First-principles data

Crystal, Symmetry, System, Method, Remark, Result, experiment
wurtzite GaN, P63mc, +6.75% shear strain between [11-20] and [1-100], r²SCAN, -, E_strained − E_unstrained 18.61 meV per atom; τ 7.759 GPa, -
Sc3Cu2Sn3, P-62m, -, PET-OMat-S (machine-learned potential), without LO-TO splitting, highest optical phonon frequency at Γ 209 1/cm, -
KCuGaBO4, I-4, -, PBEsol, -, CBM effective mass 0.37 mₑ, -
CdHg2S2Se, R3m, -, PET-OMAD-S (machine-learned potential), -, min. optical phonon freq. at Γ (imag. as negative) 19.21 1/cm, -
CuAl7, Fmmm, -, r²SCAN, -, theoretical density 3.416 g/cm³; mean nearest-neighbour (NN) spacing 2.746 angstrom; cell parameter a 5.624 angstrom; length of lattice vector b 7.825 angstrom; unit cell dimension c 11.15 angstrom; average distance from the Cu site to its 12 nearest neighbors 2.774 angstrom, -
AlInO2, I4mm, +2% uniaxial strain along [110], r²SCAN, -, static k value 9.5, -
ScZnAlO4, Imma, -, PBEsol, -, static k value 13.0, -
FeGa2Si, P63/mmc, same cell size and shape as FeAl2Si, r²SCAN-L, -, density of states within about 0.2 eV of the Fermi energy 0.376 states/eV per atom, -
ZrSHCl, R3m, +2.4% [1-100] uniaxial strain, r²SCAN+D3(BJ), -, mean lateral strain ε_lat -0.472 %, -
SrCaMgAsSb, Cmc21, -, r²SCAN, -, computed minimum direct band gap 1.493 eV, -
CuHg2ScSe4, I-4, -, ωB97X, -, computed bandgap energy 5.79 eV, -
Ga4TeSe2S, Cm, -, LDA, -, computed bandgap energy 0.68 eV, -
Cs3RbPd2Te2Se2, P1, -, vdW-DF3-opt2, -, computed bandgap energy 0.75 eV, -
B2 CoFe, -, -, r²SCAN, -, density of states within about 0.4 eV of the Fermi energy 0.432 states/eV per atom; near-EF spin polarization -37.55 %; max. atomic spin moment ms 3.099 Bohr magnetons, "ordered moment 3 μB (B2, for Fe, ordered alloy, approximate value, polarised neutron diffraction)"
Ag2InGaTe4, I-4, -, HSE06, -, cell parameter a 6.454 angstrom; unit cell dimension c 12.50 angstrom; theoretical density 5.811 g/cm³; mean nearest-neighbour (NN) spacing 2.706 angstrom; min. Ga–1NN distance 2.644 angstrom; longest Ga bond length in the first coordination shell 2.644 angstrom, -
L12 FePd3, -, -, vdW-DF-cx, -, density of states within about 0.2 eV of the Fermi energy 0.859 states/eV per atom; near-EF spin polarization -51.22 %; max. atomic spin moment ms 3.335 Bohr magnetons, "ordered moment 2.73 μB (Cu3Au type, for Fe, 300 K, neutron diffraction and magnetization)"